DFT results

[PET-OMat-S (machine-learned potential)] In₅N₃As₂ in R3̄m, no. 166: lowest optical-branch frequency at the BZ center (negative for an imaginary mode) = 47.70 cm^-1